Computed values

Calculations on the initial uptake of SnCl4 with no inhibitor on bare Si(100), with buckled dimers (p(2×2)) versus amorphous Si2N2O with 1.7 NH2, 3.4 OH and 3.4 NH per nm² (precursor at 10 Pa) with transition-state theory on HSE06-D3(BJ)//r2SCAN+rVV10 (no better than guessing on published processes) (remark: r2SCAN+rVV10 missed its lab check on sticking probabilities; first steps on ideal surfaces, not a film's selectivity; one patch of a glass that a learned potential made; the slab has a lower form; this approach missed its lab check on selectivity; uptake on Si2N2O may be too high; uptake on bare Si may be too high) yield a log10 of the uptake-rate selectivity for bare Si over Si2N2O at 250 °C of 1.1, a log10 of the uptake-rate selectivity for bare Si over Si2N2O at 400 °C of 1.8 and a log10 of the uptake-rate selectivity for bare Si over Si2N2O at 550 °C of 2.4.